First-principles data

crystal; symmetry; method; remark; formation energy from the elements [eV atom⁻¹]
Zn5SrSe6; C2/m; HSE06 hybrid DFT; -; -0.81
NbTa3Zr2N2; P4mm; HSE06 hybrid DFT; doubtful: it includes the strain energy of another functional's geometry; -0.92